Calculated properties

Compound  Case  Theory  Remark  Distance from adsorbate Xe to the bonded surface Zr atom [Å]  Height above the topmost non-hydrogen atom of the adsorbate-free surface [Å]
clean m-ZrO2(-111)  Xe atom (bonded to Zr of the surface) of reacted XeF2 (split into Xe (on Zr) and 2 × F (on Zr)), areal coverage of 0.75 per square nanometer  r²SCAN+rVV10  other products may be lower  3.34  2.1